## Co at the Σ9 (221)[1-10] symmetric tilt grain boundary in fcc Cu, substituting for Cu, 1.3 solute atoms per nm²
DFT (PBEsol) results
remark: the solute's site lies off the boundary plane
magnetic moment of the Co impurity: 1.20 Bohr magnetons